Simulation summary

Compound  Symmetry  System  Theory  Remark  ω_max(Γ) [cm-1]
cubic ordered Mg₀.₇₅Zn₀.₂₅S  Pm3̄m  biaxially strained by -2.25% in the (001) plane  DFT (r2SCAN)  without LO-TO splitting  360
orthorhombic RbMgHBr₂  Pmmm  -  DFT (PBEsol)  without LO-TO splitting  1266
tetragonal ordered Sn₀.₂₅Ge₀.₇₅  P4̄m2  biaxially strained by +2% in the (100) plane  GFN1-xTB (tight binding)  without LO-TO splitting  223
hexagonal HfSiC₂  P6₃mc  -  DFT (PBE)  without LO-TO splitting  821
GeSSe  P3m1  -0.8% biaxial strain in the (0001) plane  PBE+D3  without LO-TO splitting  348
Ge5Si3  P3m1  -  GFN1-xTB (tight binding)  without LO-TO splitting  430
Li2AgIn  F-43m  -  MACE-MPA-0 (machine-learned potential)  without LO-TO splitting  326
trigonal GeSi₂C₂Sn  P3m1  -  DFT (PBEsol)  without LO-TO splitting  789
SnGe11  P3m1  -  PET-OMAD-S (machine-learned potential)  without LO-TO splitting  275
tetragonal BaCaHf₂O₆  P4/mmm  -  DFT (PBE)  without LO-TO splitting  789
tetragonal Zr₂InN₂  I4/mmm  at 2 GPa  DFT (r2SCAN)  without LO-TO splitting  584
trigonal Hg₃S₂Te  P3m1  -  Stillinger-Weber (force field)  without LO-TO splitting  338